Computed values

According to DFT-LDA, the (100) surface of TaSiAs (P4/nmm) (8.7 Å film) has a near-Fermi-level density of states (DOS, window half-width ≈ 0.2 eV) of 0.476 states/eV per atom.

According to r2SCAN meta-GGA, P on the Se site in ZrSSe (Imma) (1 in 8) has a substitutional energy of 2.4 eV.

According to DFT (PBEsol), Zr2Ti2Mg3Cd (I4mm) has a unit cell dimension a of 4.189 Å and a c lattice constant of 18.44 Å.

At the revPBE level, the (110) surface of iron (Fe) (Fm-3m) (8.4 Å film) (remark: doubtful: it includes the strain energy of another functional's geometry) shows a surface formation energy of 3.0 J/m2. As measured, Fe (Im-3m) has a mean surface energy of 1.95 J/m² (in ultra high vacuum or helium).

At the PET-OMat-S (machine-learned potential) level, the (11-20) surface of PdInSn2 intermetallic (P-3m1) (4.5 Å film) shows a surface formation energy of 0.5 J/m2.

At the HSEsol level, a 2D form of vanadium(III) chloride (VCl3) shows a maximum site-projected spin moment of 1.861 μ_B.

At the PBEsol+D3 level, AlN (R3m) (under +2.25% of biaxial strain in the (111) plane) shows a theoretical maximum bandgap in the neighbourhood of the Fermi energy of 2.987 eV and a theoretical electronic gap between occupied and empty levels of 2.987 eV. When unstrained AlN (hexagonal, P63mc) is measured, the band gap is 6.0 eV.

At the r2SCAN meta-GGA level, a neutral Se vacancy (site 2 of 3) in W4S5Se3 (Cm) (24-atom cell, from the pure elements) (remark: doubtful: it includes the strain energy of another functional's geometry) shows a defect formation enthalpy ΔH_f of 2.9 eV.